Simulation summary

Crystal & Symmetry & System & Theory & Shear modulus μ [GPa] & Young's modulus E [GPa] \\
\hline
Rb2NbBr6Cl & Fd-3m & - & r2SCAN & 3 & 9 \\
Hf₂NbCo₃ & P3̄m1, no. 164 & - & r2SCAN & 69.9 & 184 \\
La₂AgAl₃ & P6/mmm, no. 191 & - & r2SCAN & 41 & 100 \\
TbPd₄In₃ & Im3̄m, no. 229 & - & PBE & 23.7 & 66 \\
CsBSe₃ & Cc, no. 9 & - & r2SCAN+rVV10 & 9 & 23 \\
β-chromium oxide hydroxide & Pnnm, no. 58 & - & r2SCAN & 123 & 312 \\
LuOsB2 & Pnma & - & r2SCAN & 141.9 & 353 \\
LaAl₂Ge₂ & I4/mmm, no. 139 & - & r2SCAN & 22 & 59 \\
LiNbCoAl₄ & P4/mmm, no. 123 & without spin polarization & r2SCAN & 84 & 203 \\
YMgPt2 & Fm-3m & - & r2SCAN & 22 & 63 \\
IrAu3Zn5 & I4mm & - & r2SCAN & 33 & 93 \\
AgHg2AlS4 & I-42m & - & r2SCAN+rVV10 & 15 & 42 \\
ThOs₂ & P6₃/mmc, no. 194 & without spin polarization & PBE & 34 & 96 \\
LuMgCd & P63/mmc & - & r2SCAN & 32.5 & 82 \\
Zr3V5N4 & Pmm2 & no spin & PBE & 125 & 314 \\
YbAgSb & Pnma, no. 62 & - & r2SCAN & 27 & 70 \\